Simulation summary

| crystal | symmetry | system | functional | result |
|---|---|---|---|---|
| MgMoO4 | Cmcm | temperature: 300 | PET-OMAD, anharmonic (SCPH), static frequency at 300 K (on a structure that the potential relaxed and DFT didn't) | static frequency of the lowest-lying zone-centre optic mode at 300 K by SCPH with a machine-learning interatomic potential 105 cm-1 |
| Y3ReB7 | Cmcm | - | r²SCAN+rVV10, from the optical spectrum | free-carrier plasma frequency ωp 1.83 eV |